Computed values

Calculations on tetragonal W8Mn in I4/mmm with r²SCAN yield an interband ε2 (0.5 eV) of 86, an interband ε2 (0.75 eV) of 66, an interband ε2 (1 eV) of 48, an interband ε2 (1.25 eV) of 35, an interband ε2 (1.5 eV) of 30 and an interband ε2 (2 eV) of 23.
Calculations on orthorhombic Hf2ZrIrN in Cmcm with r²SCAN yield an interband ε2 (3 eV) of 11 and an interband ε2 (5 eV) of 10.
With r²SCAN, we obtain for Mg4HfPd5 in P4/mmm an interband ε2 (0.5 eV) of 93, an interband ε2 (0.75 eV) of 33, an interband ε2 (1 eV) of 17, an interband ε2 (1.25 eV) of 11, an interband ε2 (1.5 eV) of 7.8 and an interband ε2 (2 eV) of 8.5.
With r²SCAN, we obtain for triclinic AgAu3Zn in P-1 an interband ε2 (0.5 eV) of 105, an interband ε2 (0.75 eV) of 55, an interband ε2 (1 eV) of 29, an interband ε2 (1.25 eV) of 15, an interband ε2 (1.5 eV) of 8.6 and an interband ε2 (2 eV) of 4.5.
Calculations on Pd3SbTe in Pmc21 with r²SCAN yield an interband ε2 (0.5 eV) of 52, an interband ε2 (0.75 eV) of 46, an interband ε2 (1 eV) of 39, an interband ε2 (1.25 eV) of 34, an interband ε2 (1.5 eV) of 24 and an interband ε2 (2 eV) of 19.
Calculations on monoclinic HfTiNb in C2/m with r²SCAN yield an interband ε2 (0.5 eV) of 108, an interband ε2 (0.75 eV) of 73, an interband ε2 (1 eV) of 51, an interband ε2 (1.25 eV) of 35, an interband ε2 (1.5 eV) of 26 and an interband ε2 (2 eV) of 18.
With r2SCAN+rVV10, we obtain for tetragonal Ba2AgAu3Bi4 in P-4m2 an interband ε2 (3 eV) of 14 and an interband ε2 (5 eV) of 6.8.
Calculations on Zr6CoRh in I4/mmm with r²SCAN yield an interband ε2 (3 eV) of 15 and an interband ε2 (5 eV) of 10.
With r²SCAN, we obtain for trigonal Li2Mg6Au in P-3m1 an interband ε2 (3 eV) of 7.0 and an interband ε2 (5 eV) of 1.4.
Calculations on rhombohedral YSc2Rh4Zn in R-3m with r²SCAN yield an interband ε2 (0.5 eV) of 45, an interband ε2 (0.75 eV) of 58, an interband ε2 (1 eV) of 47, an interband ε2 (1.25 eV) of 37, an interband ε2 (1.5 eV) of 20 and an interband ε2 (2 eV) of 13.
With r²SCAN, we obtain for orthorhombic SrAu3Zn2 in Cmcm an interband ε2 (3 eV) of 6.9 and an interband ε2 (5 eV) of 4.9.
With r²SCAN, we obtain for tetragonal V4Mo3Cr in P4/mmm an interband ε2 (3 eV) of 24 and an interband ε2 (5 eV) of 13.